Computed values

We ran r²SCAN+rVV10 on a single tungsten adatom on Cu(111) whose surface layer is a quarter Sb (remark: this method missed its lab check on metal adatoms; functionals disagree on its spin; the added element's arrangement is assumed; one such structure, met by chance) and found that its atomic adsorption energy with respect to the isolated atom, once incorporated into or reconstructing the surface is -6.090 eV.
When the aqueous cleavage of the Si-O bond of Si(OSiH3)F2-OSiH3 (a cluster model of SiO2) by H3PO4 with H3O⁺ (3 further explicit waters, etchant at 1 mol/L, its parts already together, associative path) is calculated with r²SCAN-D4/SMD//B3LYP-D4 (remark: this method missed its lab check), the free energy of activation ΔG_act (25 °C, max. rise from reactants or any prior minimum) is 70.6 kJ mol⁻¹ and the common logarithm of the transition-state theory (TST) rate per bond per second with 1 molar pre-associated etchant at 25 °C is 0.4.
We ran rev-vdW-DF2 on the band of the torsion of OH bonded to Si (2 modes per cell) at the reacting site before the step O-HfCl3* + glycol → O-HfCl2(OCH2CH2OH)* + HCl (earlier: HfCl4 binds at O-H and loses Cl as HCl) on α-cristobalite SiO2(101) with 4.9 single silanols per nm² (1.6 nm² cell) (remark: such values missed their lab check in r2SCAN+rVV10; less sure, as it couples to atoms that were held) and found that its intensity-weighted band center in the harmonic approximation is 501 cm⁻¹.
When an ordered monolayer of the amine C18H39N (R-NH2 → RNH2*, R = octadecyl) on pristine Au(111) is calculated with BEEF-vdW on rev-vdW-DF2 geometries (remark: not checked against measurements; without the herringbone reconstruction; a small difference, which magnifies errors; at one density or more, not every molecule is bonded to the surface), the ΔE per added molecule (3.92 → 4.58 molecules/nm², ΔE < 0 favorable) is 0.1 eV and the ΔE per added molecule (4.58 → 5.49 molecules/nm², ΔE < 0 favorable) is -2.8 eV.
We ran r2SCAN on N on B's site in h-BN (space group P63/mmc) (net spin 0 μB at charge 0 and 1 μB at charge -1) (remark: the same atoms are lower as another defect; such values missed their lab check) and found that its reorganization energy in charge state 0, from the optimized geometry of charge state -1 is 2.00 eV.
We ran r²SCAN+rVV10 on a top Cu atom (originally bonded to 3 Br) carrying 2 PMe3 on (110) surface of CuBr (cell area 1.78 nm²) (remark: a state may be metastable; the whole slab distorted, so it may not be the real surface) and found that its atomic charge of Cu from Bader analysis is 0.35 e, its net Bader charge of all ligands is 0.41 e, its distance the Cu atom is displaced outwards is 2.52 angstrom, its minimum bond length of the Cu atom to the surface is 2.60 angstrom and its N_b(Cu–surface), remaining is 2.
We ran PBEsol (partly with r²SCAN force constants) + T-matrix and Boltzmann transport on a scandium atom occupying a gallium lattice site in ZnInGaO₄ (space group R3m, No. 160) (ordered structure, neutral charge state, defect concentration 1×10²⁰ cm⁻³) (remark: the same calculation in r2SCAN missed its lab check; the real, disordered material conducts heat much less well) and found that its average defect scattering rate of 2 THz phonons from the force-constant difference alone is 0.69 ns⁻¹.
When a Si atom (in C6H14NSi; bonded to N, and to 4 Ta of the surface) of reacted SiH3(NiPr2) (split into C6H14NSi (on Ta) and 3 × H (on Ta)) on pristine Ta(110) (areal coverage of 0.81 per square nanometer) is calculated with r²SCAN ΔSCF on r²SCAN+rVV10 geometries (remark: not checked against measurements; other products may be lower), the ΔBE(Si 2p3/2) vs. Si bonded to 3 H and N in SiH₃(NiPr₂)(g) (adsorbate-free surface work function added) is -3.04 eV, the initial-state part of the Si 2p3/2 shift (relative to Si bonded to 3 H and N in gaseous SiH3(NiPr2), after adding the adsorbate-free surface's work function) is 0.57 eV and the final-state (screening) part of the Si 2p3/2 shift (relative to Si bonded to 3 H and N in gaseous SiH3(NiPr2), after adding the adsorbate-free surface's work function) is -3.61 eV.
We ran rev-vdW-DF2 on a 4-atom indium cluster supported on bare β-Si₃N₄(0001) (lowest-energy structure found, unreacted with the surface) (remark: the same calculation in r2SCAN+rVV10 missed its lab check; the surface is metastable, as it has a lower form) and found that its binding energy per atom relative to isolated adatoms (positive = bound) is 0.18 eV, its single-atom removal energy, referenced to an isolated adatom on the surface is 0.63 eV, its binding energy per atom relative to free atoms (positive = bound) is 3.07 eV and its splitting energy into 2-atom + 2-atom adsorbed clusters is -0.39 eV.
When Ni3Sn4 (space group C2/m) ((010) top surface, current in that plane and perpendicular to [001], single crystal with fully diffuse surfaces) is calculated with r²SCAN + a Boltzmann size-effect model (remark: not checked against measurements; its bulk resistivity comes from a calculation that missed its lab check), the ρ(295 K) of a square wire, w = h = 5 nm is 84.1 micro-ohm cm, the ρ(295 K) of a square wire, w = h = 10 nm is 53.4 micro-ohm cm and the ρ(295 K) of a square wire, w = h = 20 nm is 37.7 micro-ohm cm.
When polar orthorhombic (Pca21) ZrO2 with Y on 6.25% of the cation sites and W on 3.12% of the cation sites (stress-free, one quasi-random Zr29Y2WO64 cell) is calculated with r2SCAN (remark: not checked against measurements), the lattice constant a is 5.297 angstrom, the lattice constant b is 5.085 angstrom and the lattice constant c is 5.110 angstrom.
When the reaction H(surface) + HBr(g) → Br(surface) + H2(g) on 4H-SiC(000-1), with one H on each top C atom, after replacing 12.2 H per nm² by Br (0.98 nm² cell) is calculated with rev-vdW-DF2//r²SCAN+rVV10 (remark: r2SCAN+rVV10 missed its lab check on metals; a rebuilt layer, which a real surface needn't reach; on the hexagonally stacked one of this polytype's two terraces), the mean reaction energy between zero coverage and this coverage is 1.23 eV and the mean energy change of the reaction on going from 9.2 nm⁻² to this coverage is 1.49 eV.